Calculated properties

Sb3GaS3Se3 (R3)
functional: DFT (LDA)
lowest zone-center optical phonon frequency (negative if imaginary): 35.12 1/cm

zinc-blende CdS (F-43m), -1% biaxial strain in the (110) plane
functional: DFT-r2SCAN
lowest zone-center optical phonon frequency (negative if imaginary): 232.1 1/cm
average lattice thermal conductivity at 300 K: 14.83 W m-1 K-1
directionally averaged lattice thermal conductivity at 300 K without isotope scattering: 15.66 W m-1 K-1
measured: unstrained CdS (hexagonal, P63mc): thermal conductivity 15.9 W/(m K) (single crystal, 298 K)

rhombohedral InGa$_4$N$_3$As$_2$ (R3m)
functional: DFT-PBEsol
lowest zone-center optical phonon frequency (negative if imaginary): 37.98 1/cm

h-BN (P63/mmc), +1.2% shear strain between [11-20] and [0001]
functional: rVV10
lowest zone-center optical phonon frequency (negative if imaginary): 46.58 1/cm

monoclinic Sr$_2$Sb$_2$O$_5$ (C2/m)
functional: DFT-r2SCAN
lowest zone-center optical phonon frequency (negative if imaginary): 44.04 1/cm

tetragonal CaCu$_3$B (P4mm)
functional: DFT-r2SCAN
lowest zone-center optical phonon frequency (negative if imaginary): 82.15 1/cm

Ba2Cu3S5 (Cmmm)
functional: DFT-PBEsol
lowest zone-center optical phonon frequency (negative if imaginary): 33.58 1/cm

rhombohedral Cu$_3$In$_4$ (R$\bar{3}$m)
functional: MACE-MPA-0 (machine-learned potential)
lowest zone-center optical phonon frequency (negative if imaginary): 40.56 1/cm

trigonal Ga$_2$InSb$_2$ (P$\bar{3}$m1)
functional: PET-OMat-S (machine-learned potential)
lowest zone-center optical phonon frequency (negative if imaginary): 53.74 1/cm

trigonal SrAlSnH (P3m1)
functional: PET-OMat-S+D3(BJ) (machine-learned potential)
lowest zone-center optical phonon frequency (negative if imaginary): 115.0 1/cm

tetragonal MgRhCu$_2$ (P4/mmm)
functional: DFT-PBEsol
lowest zone-center optical phonon frequency (negative if imaginary): 168.0 1/cm
e-ph resistivity at 300 K (I ∥ ab): 7.199 micro-ohm cm
ρ$_c$ (phonon-limited, 300 K): 8.794 micro-ohm cm
total EPC strength λ: 0.192
electron MFP at 300 K: 13.29 nm

rhombohedral ordered In$_{0.2}$Ga$_{0.8}$P (R3m)
functional: DFT-PBEsol
lowest zone-center optical phonon frequency (negative if imaginary): 47.09 1/cm

CsRb3K2As2 (P3m1)
functional: SevenNet-0 (machine-learned potential)
lowest zone-center optical phonon frequency (negative if imaginary): 35.87 1/cm

B2 NiAl, +2% axial strain in the [110] direction
functional: optB88-vdW
lowest zone-center optical phonon frequency (negative if imaginary): 262.9 1/cm

cubic HfPdPb (F$\bar{4}$3m)
functional: DFT-PBEsol
lowest zone-center optical phonon frequency (negative if imaginary): 127.7 1/cm
birefringence n$_∥$ − n$_⊥$ relative to the optic axis: 0.000

tetragonal CdPb$_2$SeTe$_2$ (I$\bar{4}$m2)
functional: DFT-r2SCAN
lowest zone-center optical phonon frequency (negative if imaginary): -28.44 1/cm

triclinic ZnGa$_2$STe$_2$Se (P1), +1.6% (100) biaxial strain
functional: DFT-PBEsol
lowest zone-center optical phonon frequency (negative if imaginary): 63.40 1/cm

orthorhombic SrCaPt$_2$Al (Imm2)
functional: DFT-PBEsol
lowest zone-center optical phonon frequency (negative if imaginary): 84.81 1/cm

cubic NO$_2$ (Im$\bar{3}$)
functional: PET-MAD-S 1.6+D3(BJ) (machine-learned potential)
lowest zone-center optical phonon frequency (negative if imaginary): 49.63 1/cm

monoclinic Cs$_2$GaScO$_4$ (P2/m)
functional: MACE-MPA-0 (machine-learned potential)
lowest zone-center optical phonon frequency (negative if imaginary): -51.87 1/cm

trigonal Rb$_2$TeO$_3$ (P321), +0.75% (0001) biaxial strain
functional: PET-OMAD-S (machine-learned potential)
lowest zone-center optical phonon frequency (negative if imaginary): 51.14 1/cm

tetragonal Hf$_3$Si$_2$ (P4/mbm)
functional: PET-OMat-S (machine-learned potential)
lowest zone-center optical phonon frequency (negative if imaginary): 98.20 1/cm

tetragonal TaF$_4$ (I4/mmm)
functional: rVV10
lowest zone-center optical phonon frequency (negative if imaginary): 105.8 1/cm

tetragonal ordered Ga$_{0.5}$Al$_{0.5}$Bi (I$\bar{4}$2d)
functional: DFT-PBEsol
remark: metallic, and in good metals electrons carry most of the heat; the lattice part leaves out scattering by electrons, so may be too high
lowest zone-center optical phonon frequency (negative if imaginary): 32.87 1/cm
average lattice thermal conductivity at 300 K: 13.71 W m-1 K-1
lattice thermal conductivity perpendicular to the c axis at 300 K: 13.91 W m-1 K-1
directionally averaged lattice thermal conductivity at 300 K without isotope scattering: 13.75 W m-1 K-1